First-principles data

CCSD(T)//ωB97X-D3(BJ) predicts that the gas-phase dissociative electron attachment e⁻ + IrMeF3 → IrF3⁻ + CH3 (remark: not checked against measurements; a ground state's spin is unsure) has a reaction threshold energy from thermochemistry at 0 K of -0.90 eV.

harmonic transition-state theory on RPBE//rev-vdW-DF2 gives the Langmuir–Hinshelwood step Ta(CH3CH(CH2)CH3)(CH3)3Cl(ad) + H(ad) → Ta(CH3)3Cl(ad) + CH3CH(CH3)CH3(ad) on Al3Ta(110) with Al termination a log10 of the reverse rate constant in s⁻¹ at 300 °C, per site at unit coverages of -11.8.